HSE06 predicts that Se substituting for S (next to 3 Hg and 1 Zn) in Zn3HgS3Te [P3m1] (1-in-12 replacement) has a computed width of the largest electronic gap close to E_F of 0.773 eV and a computed ε(lowest unoccupied) − ε(highest occupied) of 0.773 eV. HSE06 predicts that SnIr8P23 [Pm] has a computed width of the largest electronic gap close to E_F of 0.447 eV and a computed ε(lowest unoccupied) − ε(highest occupied) of 0.000 eV. MS1 predicts that a neutral Ge vacancy defect in cristobalite-type GeO2 [P41212] (periodic cell with 24 atoms) (remark: doubtful) has a computed width of the largest electronic gap close to E_F of 1.285 eV. Experimentally, undoped GeO2 (amorphous) has an optical gap of 5.6 eV (absorption edge, fused glass). MS-PBEl predicts that Al5B20C2N23 [P1] (near configuration) has a computed width of the largest electronic gap close to E_F of 3.333 eV and a computed ε(lowest unoccupied) − ε(highest occupied) of 3.333 eV. HSE06 predicts that rhombohedral TiBaO3 has a computed width of the largest electronic gap close to E_F of 4.110 eV and a computed ε(lowest unoccupied) − ε(highest occupied) of 4.110 eV. As measured, TiBaO3 (P4mm) has a band gap of 3.3 eV (n-type). HSE06 predicts that Se substituting for Mg in antifluorite Mg2C (with 3.85% selenium) (remark: doubtful: the cell's symmetry or starting geometry may have kept it from a lower structure) has a computed width of the largest electronic gap close to E_F of 1.310 eV and a computed ε(lowest unoccupied) − ε(highest occupied) of 1.310 eV. AM05 gives VMgO3 [Cmcm] a computed width of the largest electronic gap close to E_F of 2.485 eV and a computed ε(lowest unoccupied) − ε(highest occupied) of 0.724 eV. PBEsol predicts that Cd substituting for Lu in zircon VLuO4 (1-in-8 replacement) has a computed width of the largest electronic gap close to E_F of 2.942 eV and a computed ε(lowest unoccupied) − ε(highest occupied) of 0.000 eV. In experiments on undoped VLuO4 (I41/amd), the band gap is 3.8 eV (single crystal).